- RbTlCuAuI4 (space group C2), +0.5% uniaxial strain along [100]: HSE06 lattice constant a 12.24 Å, b-axis lattice constant 9.058 Å, unit cell dimension c 8.474 Å, mass density 5.138 g cm⁻³, mean NN distance 2.789 Å, min. Cu–1NN distance 2.461 Å
- monoclinic MgYNi$_{2}$Ga$_{2}$ (space group C2/m): r2SCAN lattice constant a 7.206 Å, b-axis lattice constant 4.157 Å, unit cell dimension c 6.652 Å, mass density 6.168 g cm⁻³, mean NN distance 2.566 Å, mean Y–neighbor distance (14 nearest neighbors) 3.165 Å
- YSF (space group Pnma), -3% biaxial strain in the (001) plane: r2SCAN lattice constant a 11.10 Å, b-axis lattice constant 3.901 Å, unit cell dimension c 5.415 Å, mass density 3.963 g cm⁻³, mean NN distance 2.403 Å, min. S–1NN distance 2.717 Å [measured: unstrained YSF (hexagonal β, P63/mmc): density = 3.93 g/cm³ (293 K, directly measured, not X-ray, direct density measurement)]
- monoclinic BeMg$_{3}$Te$_{4}$ (space group Cm): r2SCAN (remark: doubtful: two programs disagree under PBEsol) lattice constant a 14.72 Å